In the lab, the (110) surface of GaP (F-43m) shows a surface energy of 0.94 J/m² ((110) face, fracture energy, fracture experiments). a (110)-oriented zincblende gallium phosphide surface in F-43m (film thickness 3.8 Å) was studied in PBE+D4 (remark: doubtful: it includes the strain energy of another functional's geometry), where its surface energy σ equals 0.89 J/m^2.
a (010)-oriented monoclinic GaAl3N4 surface in Cm (film thickness 7.8 Å) was studied in DFT-PBE, where its ionization potential equals 5.68 eV.
Within HSE06@PBE, a (001)-oriented rocksalt sodium fluoride surface in Fm-3m (film thickness 11.6 Å) is found to have an EA of 0.87 eV.
a (111)-oriented diamond cubic silicon surface (hydrogen-terminated film, 12.5 Å thick) was studied in PBE0@PBE, where its EA equals 3.20 eV.
Within r2SCAN+D3(BJ), monoclinic Ga2Al2As3P in Pm (remark: doubtful: it includes the strain energy of another functional's geometry) is found to have a ΔE_f of -0.53 eV atom⁻¹.
Within DFT-PBEsol, an ultrathin sheet of antimony sulfide is found to have a cell parameter a of 3.773 Å, a lattice parameter b of 13.89 Å and a geometric thickness (center to center of the outermost atoms) of 6.574 Å.
V_Pt^{×} in trigonal PtCuAl3 in P3m1 (referenced to the elemental phases, 45 atoms per supercell, biaxial ε_∥ = +2% in (0001)) was studied in DFT-r2SCAN (remark: doubtful: it includes the strain energy of another functional's geometry), where its defect formation energy equals 3.64 eV.
Ge_Ga in trigonal In3GaSe3S in P3m1 (site fraction 1/4) was studied in DFT (LDA), where its calculated energy gap between occupied and unoccupied states equals 0.000 eV.
Within MACE-MPA-0+D3(BJ) (machine-learned potential), S_Br in CdI2-type magnesium bromide (-0.5% biaxial strain in the (0001) plane, 1/18 doping) is found to have a substitution energy of 1.66 eV.
V_Si^{×} in monoclinic Pt4GeSi in C2/m (24-atom cell, chemical potentials of the pure elements) was studied in PET-OMAD-S (machine-learned potential), where its defect formation energy equals 3.37 eV.
tetragonal Sc3AlN4 in I4/mmm was studied in DFT-PBE, where its cell parameter a equals 4.455 Å and its c lattice constant equals 8.775 Å.
Within r2SCAN+D4, a neutral Ga vacancy in Ag2AlGaS4 in I-4 (32-atom cell) is found to have a net spin magnetic moment per cell of 2.976 Bohr magnetons and a largest atomic spin magnetic moment of 0.245 Bohr magnetons.